DFT results

Zr$_{3}$Ta$_{5}$C$_{8}$ in Cm, neutral Zr-on-Ta antisite (ZrTa) (site 3 of 5), relative to the pure elements, supercell of 48 atoms by r²SCAN → formation enthalpy -0.63 eV
In$_{3}$Ga$_{3}$Se$_{5}$Te in P3m1, neutral In-on-Ga antisite (InGa) (site 1 of 3), 48 atoms/cell by DD-RSH-CAM → calculated widest DOS gap near the Fermi level E$_{F}$ 1.269 eV, calculated E$_{LUMO}$ − E$_{HOMO}$ 1.269 eV
HfNiAuAl in P-3m1 by WC → DOS within ~0.2 eV of E$_{F}$ 0.466 states/eV per atom
GdAgCu4 in F-43m by r²SCAN → DOS within ~0.4 eV of E$_{F}$ 0.453 states/eV per atom, DOS spin polarization near E$_{F}$ -8.30 %, largest local magnetic moment (spin contribution) 6.855 μ_B
YZnSn in P6$_{3}$/mmc, Cd-on-Sn substitution (CdSn), 1 of 12 replaced by GGA-PBEsol → DOS within ~0.4 eV of E$_{F}$ 0.245 states/eV per atom
Sr$_{2}$TiSnO$_{6}$ in Fm$\bar{3}$m by GGA-PBEsol → cell volume per atom 12.6 A^3/atom
K2SnZrSe4 in P2/m, neutral Se interstitial, 32-atom cell by vdW-DF2 → total magnetic moment per cell 0.001 μ_B, largest local magnetic moment (spin contribution) 0.000 μ_B
Nb$_{3}$C$_{2}$ in R$\bar{3}$c, (0001) surface, d$_{slab}$ = 7.5 Å by HSE → DOS within ~0.2 eV of E$_{F}$ 0.556 states/eV per atom
GaAlBP$_{3}$ in P3m1, neutral Al-on-B antisite (AlB), 54 atoms/cell by HSE → mean radial shift ⟨Δr⟩ of the defect's first neighbours (negative if inward) 0.260 Å, maximum host-atom displacement 0.289 Å
CsLaSTe in R3m, neutral Te vacancy, 28-atom cell by r2SCAN+rVV10 (remark: doubtful: the moment doesn't fit the electron count, so bands are partly filled on this k-mesh) → total magnetic moment per cell 1.429 μ_B, largest local magnetic moment (spin contribution) 0.076 μ_B
LaPt$_{4}$Ga$_{6}$ in P$\bar{6}$m2, Pd-on-Pt substitution (PdPt) (8-fold site), 1 of 12 replaced by GGA-PBEsol → DOS within ~0.4 eV of E$_{F}$ 0.367 states/eV per atom
CsSrBi in P4/nmm by SCAN+rVV10 → average electron effective mass 0.18 m0